First-principles data

With r²SCAN+rVV10, we obtain for the 121Sb Mössbauer parameters of Sb3Se2 in R-3m an average Mössbauer isomer shift (IS) referenced to InSb of -4.19 mm/s.
Calculations on Cu2AuGeS4 in I-42m with r2SCAN meta-GGA yield a C_abs/V of a small sphere in water (400–700 nm) of 7.1 μm²/μm³ and a C_abs/V of a small sphere in water (700–1350 nm) of 14 μm²/μm³.